{"formula": "4H-Ge", "case": "neutral vacancy (site 2 of 2), 72-atom cell, from the pure elements", "xc": "GFN1-xTB (tight binding)", "defect formation energy [eV]": 0.5}
{"formula": "tetragonal Zr-Li compound ZrLi(100) surface", "sg": "P4/nmm, no. 129", "case": "9.0 Å film", "xc": "r2SCAN meta-GGA", "workfunction [eV]": 3.0}
{"formula": "1T-HfSe2", "case": "free-standing 2D crystal, 2 layers", "xc": "DFT-LDA", "cleaving energy [J m⁻²]": 0.2}
{"formula": "orthorhombic Fe-Co-Ni compound Fe3CoNi3", "sg": "Imm2, no. 44", "xc": "DFT (PBEsol)", "formation enthalpy [eV per atom]": 0.0}
{"formula": "tetragonal zirconium hafnium nitride (ZrHfN2)", "sg": "P4/mmm, no. 123", "case": "(110) slab, 11.3 Å film", "xc": "DFT (PBEsol)", "average DOS within approximately ±0.2 eV of the Fermi level [states/eV per atom]": 0.316}
{"formula": "triclinic cobalt nickel silicide (Co3Ni2Si10)", "sg": "P-1, no. 2", "case": "Cu substituting for Ni, 1 in 4", "xc": "DFT (PBE)", "substitution energy [eV]": 1.6}
{"formula": "γ-GaSe", "case": "neutral Se vacancy (site 1 of 2), 28-atom cell, Ga-rich", "xc": "PBE+D3(BJ)", "defect formation energy [eV]": 1.6}
{"formula": "tetragonal calcium manganese fluoride (CaMnF4)", "sg": "I4/mcm, no. 140", "case": "In substituting for Ca, 1 in 4", "xc": "revPBE", "remark": "doubtful: it includes the strain energy of another functional's geometry", "substitution energy [eV]": 6.2}
{"formula": "trigonal ZnHgSTe", "sg": "P3m1, no. 156", "xc": "HSE06+D3(BJ)", "calculated min. direct gap [eV]": 0.599}
{"formula": "monoclinic yttrium niobium oxide (YNbO4)", "sg": "P2/c, no. 13", "case": "(001) slab, 10.5 Å film", "xc": "DFT-LDA", "ionisation energy [eV]": 7.4}
{"formula": "monoclinic Cs2NbSbW2O12", "sg": "C2/m, no. 12", "xc": "DFT (PBEsol)", "average volume per atom [Å3/atom]": 15}
{"formula": "rhombohedral Cs2HF(11-20) surface", "sg": "R-3m, no. 166", "case": "6.6 Å film", "xc": "HSE06@PBE", "ionisation energy [eV]": 3.8}
{"formula": "trigonal gallium aluminum nitride (GaAlN2)", "sg": "P3m1, no. 156", "case": "(11-20) slab, 4.7 Å film", "xc": "DFT (PBEsol)", "avg. NN distance rNN [Å]": 1.844, "slab thickness between the outermost nuclei [Å]": 3.244, "min. internuclear distance [Å]": 1.802}
{"formula": "rhombohedral SbGaSe2Te", "sg": "R3m, no. 160", "case": "free-standing 2D crystal, 3 layers", "xc": "PBE+D3(BJ)", "avg. NN distance rNN [Å]": 2.758, "vertical distance between the top and bottom atoms [Å]": 25.45, "average layer-to-layer distance [Å]": 9.420}
{"formula": "SnMoS4", "sg": "P-6m2", "case": "neutral S vacancy (next to 3 Mo), 24-atom cell", "xc": "rev-vdW-DF2", "calculated E_LUMO − E_HOMO [eV]": 0.000}
{"formula": "rh-In2O3(0001) surface", "case": "9.7 Å film", "xc": "DFT (PBEsol)", "ionisation energy [eV]": 6.6, "observed": "In2O3 (Ia-3): ionisation energy 8.15 eV"}